Simulation summary

Task: estimate the MS2 result for a 2D sheet of WTe2.
Answer: average two-dimensional elastic modulus E2D 97.93 N/m

Task: estimate the PBEsol result for GeSi3O8 [R3m].
Answer: atomic volume 18.0 Å^3/atom

Q: What does r2SCAN give for YAlTaNbO8 [P2, no. 3]?
A: The formation enthalpy is -3.30 eV atom⁻¹.

Task: estimate the LDA result for Li2TaNbO6 [R3].
Answer: formation enthalpy -3.13 eV atom⁻¹

Task: estimate the PBEsol result for NiCu [Cmmm].
Answer: D_calc 9.355 g/cm^3, ⟨dNN⟩ 2.419 Å, unit-cell edge length a 2.581 Å, cell length b 4.092 Å, cell parameter along the c axis 4.108 Å and shortest interatomic distance involving Ni 2.419 Å

Q: What does PBE give for ordered GaP0.4As0.6 [I-4m2, no. 119] (-1.6% (001) biaxial strain)?
A: The electron effective mass is 0.04 m_0.

Q: What does HSE06 give for Al6Sb5As [Pm, no. 6]?
A: The computed bandgap energy is 1.44 eV.

Q: What does PBEsol give for ferroelectric LiTaO3?
A: The formation enthalpy is -2.76 eV atom⁻¹.
In experiments on LiTaO3 (R3c), the formation enthalpy is -1419.2 kJ/mol, or -2.9418 eV/atom (hexagonal, 298 K).

Q: What does PET-MAD-S 1.6 (machine-learned potential) give for La3Si7 [Cmmm, no. 65]?
A: The lowest optical-branch frequency at the BZ center (negative for an imaginary mode) is -196.4 cm⁻¹.

Task: estimate the r2SCAN result for ordered In0.5Al0.5Sb [P-4m2, no. 115] (remark: without LO-TO splitting).
Answer: ω_max(Γ) 312 cm⁻¹

Q: What does PBE give for RuRh [C2/m] (-1.6% biaxial strain in the (100) plane)?
A: The longest Ru–neighbour distance in the first coordination sphere is 2.705 Å and the strain component in the direction normal to (100) is 0.759 %.

Task: estimate the PBE result for ZrSiO4 [P2, no. 3].
Answer: formation enthalpy -3.02 eV atom⁻¹
When ZrSiO4 (zircon, I41/amd) is measured, the formation enthalpy is -2033.4 kJ/mol.

Task: estimate the LDA result for Janus SnSSe [P3m1, no. 156] (under biaxial strain of +1.5% in the (0001) plane, other dimensions fixed).
Answer: directionally averaged hole effective mass (harmonic mean) 0.501 m_0, energy difference ΔE with respect to the unstrained lattice 4.438 meV/atom and average in-plane normal stress (+ tensile, − compressive) 2.205 GPa

Q: What does LDA give for Sn3GeSi2N8 [Pm, no. 6] (at a pressure of 2 GPa)?
A: The atomic volume is 12.9 Å^3/atom.

Task: estimate the GFN1-xTB (tight binding) result for ordered Sn0.5Ge0.5 [P63/mmc, no. 194] (remark: doubtful: it relaxed to a cell whose proportions differ from the given one's by over 8%).
Answer: atomic volume 21.4 Å^3/atom

Task: estimate the r2SCAN result for ZrPtS4 [P2/m, no. 10] (-0.75% (100) biaxial strain).
Answer: computed bandgap energy 0.88 eV

Task: estimate the PBEsol result for GeZrSi2O8 [I-4m2, no. 119].
Answer: directionally averaged hole effective mass (harmonic mean) 1.988 m_0

Task: estimate the LDA result for NbNiSi [F-43m] (at 6 GPa).
Answer: lowest optical-branch frequency at the BZ center (negative for an imaginary mode) 280.4 cm⁻¹

Task: estimate the MACE-MPA-0 (machine-learned potential) result for Cs6OCl4 [R-3c, no. 167] (+1% (0001) biaxial strain).
Answer: energy difference ΔE with respect to the unstrained lattice 0.609 meV/atom and average in-plane normal stress (+ tensile, − compressive) 0.238 GPa

Q: What does HSE06@PBE give for rutile-type CaBr2?
A: The computed lowest direct bandgap is 5.816 eV.

Task: estimate the r2SCAN result for ordered Hf0.5Zr0.5S2 [I-4m2, no. 119].
Answer: computed lowest direct bandgap 1.281 eV

Task: estimate the WC result for ordered Ga0.8Al0.2As [I-4, no. 82].
Answer: electron effective mass 0.04 m_0

Q: What does r2SCAN give for Zr3Sn [Fm-3m] (+4.5% uniaxial strain along [111])?
A: The computed bandgap energy is 0.00 eV.
Experimentally, unstrained Zr3Sn (A15, Pm-3n) has a band gap of 0 eV (a metal, no gap).

Task: estimate the HSE06 result for BaCaAsI [Pmm2, no. 25] (fixed BaCaPI cell).
Answer: computed bandgap energy 1.27 eV